Computed values

Formula  Space group  System  Theory  Remark  Result
Ba2TeF2  I4/mmm  (101) surface, ending in half a plane of Te over F, from the bulk band edges  r²SCAN+rVV10  -  ionization potential 5.3 eV
BaSr2MgSi2O8  P-3m1  (11-20) face, terminated by 2 O, with BaSr2MgSi2O4 beneath  r2SCAN  -  change in distance of the outermost O atoms from the slab midplane on relaxation -0.03 angstrom
KTbS2  R-3m  terbium interstitial (Tb_i)  r²SCAN+rVV10 with HSE06 band edges  -  N_unpaired (excluding 4f, q = +3) 0.00; N_unpaired (excluding 4f, q = +2) 1; N_unpaired (excluding 4f, q = 0) 3
Cu2ZnSi0.125Sn0.875S4  Pmn21  random alloy  r2SCAN  -  formation enthalpy -0.6 eV atom⁻¹
lammerite (Cu3(AsO4)2)  P21/c  (010) surface, ending in 2 O over Cu, from the bulk band edges  r2SCAN  -  electron affinity χ 5.6 eV
cubic zinc monosulfide  -  sulfur divacancy (Vac_S–Vac_S)  r2SCAN  -  ε(2+/4+) − Ev 0.16 eV; ε(0/2+) − Ev 1.18 eV; ε(2−/0) − Ev 2.32 eV
CaO2 (calcium dioxide)  C2/c  substitutional carbon on the oxygen site (C_O), Δμ from equilibrium with the host's decomposition products  r²SCAN with HSE06 band edges  further charges may be stable  formation energy (charge +2, Fermi level at VBM) 3.22 eV; formation energy (charge +1, Fermi level at VBM) 5.13 eV; formation energy (charge 0, Fermi level at VBM) 6.40 eV
CdSn0.1Si0.9P2  I-42d  chemically disordered alloy  r²SCAN+rVV10  -  atomic volume 21 A^3/atom
W0.85V0.15S2  R3m  chemically disordered alloy  r²SCAN+rVV10  -  atomic volume 18 A^3/atom
Bi6WO12  R-3  substitutional vanadium on the tungsten site  r²SCAN+rVV10 with HSE06 band edges  -  number of unpaired electrons (q = -1) 0.00; number of unpaired electrons (q = -2) 1
CaGa2Se4  Fddd  Ga on Ca's site, site 8a at 0.12 0.12 0.12, in the growth that favours it most  r²SCAN with HSE06 band edges  -  formation energy (charge +1, Fermi level at VBM) 0.74 eV; formation energy (charge 0, Fermi level at VBM) 1.60 eV; formation energy (charge -1, Fermi level at VBM) 2.63 eV
ordered Mg0.25Cd0.75O  P-43m  substitutional aluminum on the magnesium site (Al_Mg)  HSE06  -  ε(0/1+) − Ev 1.80 eV; Ec − ε(0/1+) 0.03 eV